La2Fe2Sn2C in C2/m was studied in r²SCAN, where its resistivity times mean free path along worst axis equals 238 ×10⁻¹⁶ Ω m². Within r²SCAN, BaCaRu2Ge2 (barium calcium ruthenium germanide) in P4mm, tetragonal is found to have an interband ε2 (3 eV) of 9.3 and an interband ε2 (5 eV) of 7.9. orthorhombic CrI2 was studied in r2SCAN+U+rVV10, where its bulk over shear modulus equals 1.74, its longitudinal sound speed equals 2.48 km/s, its transverse sound speed equals 1.41 km/s, its mean sound speed equals 1.57 km/s, its Debye temperature equals 145 K and its minimum lattice thermal conductivity equals 0.28 W/(m K). Within r²SCAN, CeTi2O6 (cerium titanium oxide) in C2/c, monoclinic is found to have an elastic constant (C44) of 79.9 GPa, an elastic constant (C55) of 76.4 GPa, an elastic constant (C66) of 42.5 GPa, an elastic constant (C15) of -23.1 GPa, an elastic constant (C25) of -17.7 GPa and an elastic constant (C35) of -53.2 GPa. LuBe13 intermetallic in Fm-3c, cubic was studied in r²SCAN, where its interband ε2 (0.5 eV) equals 57, its interband ε2 (0.75 eV) equals 19, its interband ε2 (1 eV) equals 13, its interband ε2 (1.25 eV) equals 15, its interband ε2 (1.5 eV) equals 14 and its interband ε2 (2 eV) equals 18. Y3Zn4Ga2 intermetallic in C2/m, monoclinic was studied in r²SCAN, where its plasma frequency equals 4.36 eV, its rms Fermi velocity equals 5.03 ×10⁵ m/s, its resistivity times mean free path equals 14.2 ×10⁻¹⁶ Ω m², its lowest plasma frequency equals 4.04 eV, its highest plasma frequency equals 4.84 eV and its resistivity times mean free path along best axis equals 11.1 ×10⁻¹⁶ Ω m². Within r²SCAN, YRuIn4 intermetallic in Pmma, orthorhombic is found to have an absorption of a small sphere in water (400 to 700 nm) of 13 μm²/μm³ and an absorption of a small sphere in water (700 to 1350 nm) of 3.6 μm²/μm³. ZrNiZn2 intermetallic in F-43m, cubic was studied in r²SCAN, where its nearest neighbours (Ni–Zn) equals 2.67 Å, its nearest neighbours (Zr–Ni) equals 2.67 Å and its nearest neighbours (Zr–Zn) equals 2.67 Å.